{"formula": "N diffusion along the Σ11 (332)[1-10] symmetric tilt grain boundary in bcc Mo", "xc": "RPBE", "remark": "the same calculation in r2SCAN missed its lab check", "sum of migration energy along [1-10] and any defect formation energy [eV]": 1.90, "sum of migration energy along [11-3] and any defect formation energy [eV]": 1.36, "activation energy difference relative to bulk diffusion, along the easiest direction [eV]": 0.68, "E_a,gb(min) − E_a,bulk + ΔE_seg [eV]": -1.43}
{"formula": "grain-boundary diffusion of F along the (10-12)[1-210] symmetric tilt boundary of hcp Ru", "xc": "RPBE", "remark": "the same calculation in r2SCAN missed its lab check", "sum of migration energy along [1-210] and any defect formation energy [eV]": 1.00, "sum of migration energy along [10-1-1] and any defect formation energy [eV]": 3.00, "activation energy difference relative to bulk diffusion, along the easiest direction [eV]": -0.95, "E_a,gb(min) − E_a,bulk + ΔE_seg [eV]": -1.98}
{"formula": "diffusion of Ge along the coincidence interface between Rh(111) and Ti-terminated TiN(111)", "case": "commensurate 16:13 interface supercell, rotated 13.9°, TiN strained -0.4%/-0.4%", "xc": "DFT (PBEsol)", "remark": "the same calculation in r2SCAN missed its lab check; an idealized interface; metastable, as the host can rebuild around the defect", "sum of migration energy along [-101] and any defect formation energy [eV]": 3.08, "sum of migration energy along [1-21] and any defect formation energy [eV]": 3.08, "activation energy difference relative to bulk diffusion, along the easiest direction [eV]": -0.37, "E_a,gb(min) − E_a,bulk + ΔE_seg [eV]": -0.48}
{"formula": "Ti diffusion along the Σ5 (310)[001] symmetric tilt grain boundary in fcc Ir", "xc": "RPBE", "remark": "the same calculation in r2SCAN missed its lab check", "sum of migration energy along [001] and any defect formation energy [eV]": 2.27}
{"formula": "Li diffusion in the Rh bulk", "xc": "DFT (r2SCAN)", "remark": "this method missed its lab check", "total activation energy for diffusion [eV]": 3.46}
{"formula": "intergranular diffusion of fluorine along the Σ5(310)[001] symmetrical tilt boundary of bcc tungsten", "xc": "RPBE", "remark": "the same calculation in r2SCAN missed its lab check", "sum of migration energy along [001] and any defect formation energy [eV]": 0.56, "sum of migration energy along [1-30] and any defect formation energy [eV]": 1.32, "activation energy difference relative to bulk diffusion, along the easiest direction [eV]": -0.58, "E_a,gb(min) − E_a,bulk + ΔE_seg [eV]": -3.14}
{"formula": "S diffusion along the coincident-site Cu(111)/TaN(0001) heterointerface (Ta-terminated, WC-type TaN)", "case": "commensurate 4:3 interface supercell, rotated 30°, TaN strained -0.6%/-0.6%", "xc": "DFT (r2SCAN)", "remark": "this method missed its lab check; an idealized interface; may depend on the cell's width", "sum of migration energy along [-101] and any defect formation energy [eV]": 0.72, "sum of migration energy along [1-21] and any defect formation energy [eV]": 0.72, "activation energy difference relative to bulk diffusion, along the easiest direction [eV]": -0.75, "E_a,gb(min) − E_a,bulk + ΔE_seg [eV]": -1.80}
{"formula": "Zn diffusion along the coincidence interface of Cu(001) with TiN(001)", "case": "matched at 13:9 surface cells, rotated by 33.7°, TiN strained by 1.5% and 1.5%", "xc": "RPBE", "remark": "the same calculation in r2SCAN missed its lab check; an idealized interface", "sum of migration energy along [110] and any defect formation energy [eV]": 0.85, "sum of migration energy along [-110] and any defect formation energy [eV]": 0.85, "activation energy difference relative to bulk diffusion, along the easiest direction [eV]": -0.79, "E_a,gb(min) − E_a,bulk + ΔE_seg [eV]": -0.90}